r2SCAN+rVV10//rev-vdW-DF2 predicts that RuCl2(CO)3* → RuCl(CO)3* + Cl* on H-precovered, Al-terminated RuAl(100) (13.0 H/nm²) (slab area 1.07 × 10⁻¹⁴ cm² per cell) (remark: the same calculation in rev-vdW-DF2 missed its lab check on clean surfaces' barriers; the layer rearranges into a higher form than its reference, and a lower one may exist; any barrier to entering the layer is left out) has an E_TS − E(gas-phase reactant) of -4.78 eV.
PBEsol ΔSCF on r2SCAN+rVV10 geometries gives a W atom (in Cl3W; bonded to 3 Cl, and to 4 W of the surface) of the adsorbed product of the step WCl4* → WCl3* + Cl* (earlier: WCl5 dissociates at its bond to Cl) on bare (110)-oriented tungsten surface (θ = 0.88 nm⁻²) (remark: its lab check passed, but had no case like this; the product may have lower forms; less sure for a transition metal in a compound) a W 4f7/2 binding energy (referenced to the Fermi level, calibrated to one measured line) of 31.33 eV and a W 4f7/2 binding energy shift relative to the substrate peak of -0.06 eV.
DD-r2SCAN predicts that interstitial Au in zinc-blende GaAs (F-43m) (net spin 1 μB at charge 0 and 0 μB at charge -1, in a metastable form at charge -1) (remark: one charge is never the lowest (negative U); such values missed their lab check) has a vertical photoionization energy for electron emission from charge state -1 of 0.57 eV and a vertical PL energy, valence band hole captured by the defect at q = -1 of 0.78 eV.
DFT (PBEsol) gives grain-boundary diffusion of Mg along the (10-11)[1-210] symmetric tilt boundary of hcp Ru (remark: the same calculation in r2SCAN missed its lab check) an E_m of the substitutional Mg–Ru vacancy pair along [1-210] of 2.10 eV and an E_m of the substitutional Mg–Ru vacancy pair along [10-1-2] of 2.77 eV.
binary-encounter-Bethe (BEB) theory on G0W0 levels//ωB97X-D3(BJ) predicts that gaseous TiPhCl3 (name: trichloro(phenyl)titanium) (remark: not checked against measurements) has a 10 eV total electron ionisation (EI) cross-section of 0.0950 Å², a 12 eV total electron ionisation (EI) cross-section of 0.881 Å², a 15 eV total electron ionisation (EI) cross-section of 4.28 Å², a 20 eV total electron ionisation (EI) cross-section of 10.6 Å², a 30 eV total electron ionisation (EI) cross-section of 19.3 Å² and a 50 eV total electron ionisation (EI) cross-section of 26.1 Å².
r2SCAN+rVV10//rev-vdW-DF2 predicts that the reaction AlH2(EtCp)* → AlH2* + (EtCp)* on Al-terminated NiAl(100) (remark: this method puts whole depositions too far uphill; an adsorbate's ring lies on the surface, and has nearly left its metal) has a surface reaction energy ΔE, each adsorbate in its own cell of -0.53 eV.
B3LYP-D4/C-PCM with 12 explicit outer waters predicts that the monoanion [Cu(C4H4O5)(H2O)2]⁻ in water solution (T-shaped, singlet, ligand bound by 1 carboxyl O, protonated at alcohol O; ligand, in any protonation state: L-malate) has a d_av(Cu–O_carboxyl) of 1.976 Å, an average Cu–OH₂ bond length of 2.103 Å, a number of solute–outer water hydrogen bonds with the solute as donor of 3 and a no. of H-bonds accepted from outer H₂O of 8.
BEEF-vdW on rev-vdW-DF2 geometries predicts that an ordered monolayer of C6H6O (R-OH → RO* + ½ H2, R = phenyl) on bare Al(111) (3.63 molecules per nm², 1 per cell) (remark: this kind of calculation missed its lab check; such changes were mostly too negative; a thicker slab binds a little more weakly) has a work-function modification Δϕ due to the coating of 0.54 eV.
HSE06 hybrid DFT predicts that a Si dangling bond (backed by two Si and one Ge, a model of the Pb1 centre) with added O near the interface of SiO2/Si0.75Ge0.25(001) interface with the Si0.75Ge0.25 strained to Si (Si0.75Ge0.25 side of interface 1, d = 1.0 Å) (remark: one site in one model; shallow levels aren't counted; a lower structure may be missing; the passivant also bonds to other atoms; its rebonding leaves an atom further out short of a bond; its depth differs with its charge) has a stable charge state q at E_F = E_V (Si0.75Ge0.25) of 0.00 e and a stable charge state at the CBM of Si0.75Ge0.25 of -1 e.
PBEsol on r2SCAN+rVV10 geometries gives a free-standing (001) film of 6 cation layers cut from polar orthorhombic (Pca21) Hf0.5Zr0.5O2 (polar axis c, Hf and Zr in alternate planes, 1×2 cell, with 2 × (OH⁻ added on the positive face and H⁺ added on the negative face), doped with 1 La for Hf and 1 F for O per 53 Å² cell, dopants in the outermost cation layer at the polarization's negative face) (remark: not checked against measurements) a La incorporation energy from hexagonal La2O3 and HF with monoclinic HfO2 and H2O formed of -2.584 eV per La.
RPBE//r2SCAN+rVV10 predicts that the reaction Ga* + 3 F* + 2 Hdmae(g) → Ga vacancy + GaF(dmae)2(g) + 2 HF(g) (dmae = 2-dimethylaminoethoxide) at a top Ga atom (originally bonded to 5 F) on GaF3(01-12) at its fivefold site (periodic surface cell, 2.01 nm² in area) (remark: r2SCAN+rVV10 missed its lab check on which materials etch) has an overall ΔE per removed atom of 1.85 eV.
r2SCAN+rVV10//rev-vdW-DF2 predicts that SiH(CH3)3(ads) → SiH(CH3)2(ads) + CH3(ads) on O-covered Mo(110), initial O coverage 10.7 atoms nm⁻² (slab area 1.12 × 10⁻¹⁴ cm² per cell) (remark: the same calculation in rev-vdW-DF2 missed its lab check on clean surfaces' barriers; the layer has a lower arrangement that the search missed; a lower path, on which other bonds change too, may exist; the clean surface's value is doubtful; further bonds break past the saddle) has a coverage-induced shift of the transition-state energy from its clean-surface value, both relative to the gas phase of 0.41 eV.